Calculated properties

[PBEsol] In5Ga (C2/m): avg. NN distance at the Ga site (12 neighbors) = 3.255 Å
[PBEsol] monoclinic GaIn2 (C2/m, monoclinic): avg. NN distance at the Ga site (12 neighbors) = 3.190 Å